DFT results

At the r2SCAN molecular dynamics level, the recoil ejection of C from the surface of freestanding 1LG (kick along the outward normal to the C atom, which has 3 C-C bonds to the surface and is outermost, 3.91 nm² cell at 0 K, one trajectory after a recoil of 21.82 eV) shows a peak restoring force on C of 10.58 eV/Å, a height gained by the carbon atom at the force maximum of 0.98 angstrom, a trajectory angle to the surface normal upon detachment of the carbon of 0 °, a lateral translational energy of C upon detachment from the surface of 0.00 eV, an instantaneous kinetic energy of the substrate atoms as the C breaks clear of 2.79 eV and a maximum slab-atom displacement d_max as the C clears the surface of 0.76 angstrom.